## pristine (001) facet of monoclinic-phase ZrO2, ordered monolayer of the carboxylic acid C13H26O2 (R-COOH → RCOO* + H*, R = dodecyl, H* on a surface anion), Γ = 3.73 molecules nm⁻², 1/cell
optB88-vdW on rev-vdW-DF2 geometries results
remark: not checked against measurements; the surface may rebuild to a lower form; includes a rearrangement of the surface
monolayer formation energy per molecule from the uncoated substrate and the vapor (negative values favorable): -3.67 eV